DFT results

bare Mo(110) slab, N atom (bonded to 2 C and Mo, and to Mo of the surface; one of 2 alike) of intact adsorbed Mo(NtBu)2(NMe2)2, adsorption density 0.65 nm⁻² by RPBE ΔSCF on r²SCAN+rVV10 geometries (remark: not checked against measurements; at best metastable, as a reacted form is lower) → core-level N 1s binding-energy shift (relative to N bonded to 2 C and Mo in gaseous Mo(NtBu)2(NMe2)2, after adding the adsorbate-free surface's work function) 0.02 eV
dehydrated amorphous SiO₂ with strained, exposed Si sites and 1.4 free OH/nm², N atom (bonded to 2 C and Si; one of 2 alike) of intact adsorbed SiH(NMe2)3, adsorption density 0.69 nm⁻² by HSE06 ΔSCF on r²SCAN+rVV10 geometries (remark: not checked against measurements; one small patch, and a learned potential made the glass; the surface is metastable, as it has a lower form; at best metastable, as a reacted form is lower) → ΔEB(N 1s) relative to gas-phase 3DMAS (N bound to 2 C and Si) 1.00 eV
TiN(111) with a full NH adlayer extending the nitrogen sublattice, N atom (in C4H13N2Si; bonded to 2 C and Si; accepting an H bond from N; one of 2 alike) of the adsorbed product of the step N-H* + SiH(NMe2)3 → N-SiH(NMe2)2* + HNMe2, adsorption density 1.08 nm⁻² by PBEsol ΔSCF on r²SCAN+rVV10 geometries (remark: not checked against measurements; an idealized termination; the product may have lower forms; the hole is probably overscreened in this small cell) → ΔBE(N 1s) vs. N bonded to 2 C and Si in SiH(NMe2)3(g) (adsorbate-free surface work function added) -1.79 eV
hydroxylated monoclinic HfO2(-111), with 2.3 terminal OH and 2.3 bridging OH per nm², N atom (bonded to 2 C and Hf; accepting an H bond from O; one of 2 alike) of intact adsorbed HfCp(NMe2)3, coverage 0.76 per nm² by HSE06 ΔSCF on r²SCAN+rVV10 geometries (remark: not checked against measurements) → N 1s core-level shift (CLS) vs. N bonded to 2 C and Hf in gas-phase CpHf(NMe2)3, averaged over 3 such atoms 0.30 eV
hexagonal GaN, Ca_Ga–Si_Ga, charge 0, atom: N with 1 Si at 1.72 Å, 2 Ga at 1.95 to 1.96 Å and 1 Ca at 2.26 Å, 1.7 Å from the defect by r²SCAN ΔSCF (remark: such values missed their lab check) → ΔEB(N 1s) relative to the perfect crystal -0.31 eV, initial-state contribution to the N 1s core-level shift relative to the perfect crystal -0.60 eV, final-state term of the N 1s CLS (referenced to the defect-free bulk) 0.29 eV
clean AlN(101̄0) surface, N atom (bonded to 2 C and Hf, and to Al of the surface; one of 3 alike) of intact adsorbed Hf(NMe2)4, adsorption density 0.59 nm⁻² by PBEsol ΔSCF on r²SCAN+rVV10 geometries (remark: not checked against measurements; partly dissociated, with a bond stretched by over 18%) → N 1s XPS chemical shift vs. N bonded to 2 C and one Hf in gaseous tetrakis(dimethylamido)hafnium 0.58 eV
hydroxylated β-Ga2O3(010), with 5.8 terminal OH and 5.8 bridging OH per nm², N atom (in NH2; bonded to 2 H, and to Ga of the surface; accepting an H bond from O) of the adsorbed product of the step OH* + NH3 → NH2* + H2O, coverage 0.73 per nm² by PBEsol ΔSCF on r²SCAN+rVV10 geometries (remark: not checked against measurements; the product may have lower forms) → ΔBE(N 1s) vs. gas-phase NH₃ (reference N bonded to 3 H) -2.37 eV
ZnO(101̄0) (wurtzite, clean surface), N atom (in H3N2; bonded to 2 H and N, and to Zn of the surface) of the adsorbed product of the step N2H4 → NHNH2* + H* (N2H4 dissociates at a bond to H), adsorption density 0.75 nm⁻² by HSE06 ΔSCF on r²SCAN+rVV10 geometries (remark: not checked against measurements; the product may have lower forms) → BE(N 1s) − BE(N 1s, N bonded to 2 H and N in N₂H₄ gas) -0.48 eV
bare Cu(100) slab, N atom (bonded to 2 C and Si, and to Cu of the surface; one of 2 alike) of intact adsorbed SiMe2(NMe2)2, adsorption density 0.99 nm⁻² by r²SCAN ΔSCF on r²SCAN+rVV10 geometries (remark: not checked against measurements; the hole is probably overscreened in this small cell) → EB(N 1s) + Φ(adsorbate-free surface) − EB(N 1s, N bonded to 2 C and Si in SiMe2(NMe2)2 gas) 0.60 eV, final-state (screening) part of the N 1s shift (relative to N bonded to 2 C and Si in gaseous SiMe2(NMe2)2, after adding the adsorbate-free surface's work function) -2.21 eV
a-InGaZnO₄ (6.9 OH/nm²), N atom (in C12H33N4Zr; bonded to 2 C and Zr; one of 2 alike) of reacted Zr(NEtMe)4 (turned into C12H33N4Zr (with H from the slab, on Ga and O)), adsorption density 0.43 nm⁻² by HSE06 ΔSCF on r²SCAN+rVV10 geometries (remark: not checked against measurements; one small patch, and a learned potential made the glass; the surface is metastable, as it has a lower form; other products may be lower) → ΔEB(N 1s) relative to N bound to 2 C and Zr in TEMAZr vapor -0.78 eV
Si₂N₂O on (001)-oriented Si, N atom (bonded to 3 Si at 1.69 to 1.75 Å; 2.9 Å from the defect's centre; 3.6 Å into the amorphous Si2N2O from the interface) at an N vacancy (charge +1; 4.6 Å into the amorphous Si2N2O from the interface) in a stack by HSE06 ΔSCF (remark: atoms' shifts narrowly missed their lab check; one small model of the interface) → ΔEB(N 1s) relative to the same atom in the defect-free system 0.98 eV
bare Si0.5Ge0.5(100), with buckled dimers (p(2×2)), N atom (in C9H17HfN2; bonded to 2 C and Hf; one of 2 alike) of reacted HfCp(NMe2)3 (split into C9H17HfN2 (on Ge) and C2H6N (on Si)), coverage 0.82 per nm² by HSE06 ΔSCF on r²SCAN+rVV10 geometries (remark: not checked against measurements; one random arrangement of the alloy; other products may be lower) → N 1s core-level shift (CLS) vs. N bonded to 2 C and Hf in gas-phase CpHf(NMe2)3, averaged over 3 such atoms 0.23 eV
SiO₂ film on Si₃N₄, N atom (bonded to 2 Si at 1.73 to 1.76 Å and 1 P at 1.76 Å; bonded to the added P; 1.9 Å into the amorphous Si3N4 from the interface) at a Si dangling bond (backed by three N) with P in place of the Si (charge 0; 2.1 Å into the amorphous Si3N4 from the interface) in a stack by r²SCAN ΔSCF on HSE06 geometries (remark: atoms' shifts narrowly missed their lab check; one small model of the interface) → ΔEB(N 1s) relative to the same atom in the defect-free system 0.01 eV
pseudomorphic Al₀.₂₅Ga₀.₇₅N/GaN(0001), N atom (bonded to 3 Ga at 1.86 to 2.02 Å and 1 Al at 1.91 Å; 3.2 Å from the defect's centre; 1.7 Å into the Al0.25Ga0.75N from the interface at the N face (000-1) of GaN) at an N vacancy (charge +3; 1.6 Å into the Al0.25Ga0.75N from the interface at the N face (000-1) of GaN) in a stack by PBEsol ΔSCF on HSE06 geometries (remark: atoms' shifts narrowly missed their lab check; one small model of the interface; the alloy is an ordered stand-in; includes this model's interface dipole) → ΔEB(N 1s) with respect to the mean EB inside the GaN without the defect 1.02 eV, N 1s binding energy shift due to initial-state effects, relative to the line averaged over the GaN interior before the defect is introduced 1.04 eV, N 1s CLS, final-state term (zero at the mean line inside defect-free GaN) -0.02 eV
fluorine-passivated Si(100)-2×1 surface with a single F on every dimer atom, N atom (bonded to 2 C and Ti; one of 3 alike) of intact adsorbed Ti(NMe2)4, adsorption density 0.85 nm⁻² by r²SCAN ΔSCF on r²SCAN+rVV10 geometries (remark: not checked against measurements; partly dissociated, with a bond stretched by over 18%; at best metastable, as a reacted form is lower) → N 1s XPS chemical shift vs. N bonded to 2 C and Ti in gas-phase Ti[N(CH3)2]4 1.13 eV, initial-state part of the N 1s shift (relative to N bonded to 2 C and Ti in gaseous Ti(NMe2)4) 2.17 eV, final-state (screening) part of the N 1s shift (relative to N bonded to 2 C and Ti in gaseous Ti(NMe2)4) -1.04 eV
a-Al₂O₃ (7.2 OH/nm²), N atom (bonded to 2 C and Zr; accepting an H bond from O) of intact adsorbed ZrCp(NMe2)3, adsorption density 0.45 nm⁻² by PBEsol ΔSCF on r²SCAN+rVV10 geometries (remark: not checked against measurements; one small patch, and a learned potential made the glass; the surface is metastable, as it has a lower form; at best metastable, as a reacted form is lower; a bond of the surface opens) → ΔEB N 1s relative to ZrCp(NMe2)3 in the gas phase, N with 2 C and Zr neighbours, averaged over 3 atoms 0.24 eV